First-principles data

Compound  Space group  Method  Remark  Enthalpy of formation [eV atom⁻¹]
tetragonal strontium titanium tin oxide Sr₂TiSnO₆  I4/m  GGA-PBE  doubtful: it includes the strain energy of another functional's geometry  -2.6
orthorhombic titanium chromium nitride TiCr₃N₂  Imm2  PET-OMat-S (machine-learned potential)  doubtful: it relaxed to a cell whose proportions differ from the given one's by over 8%  -0.6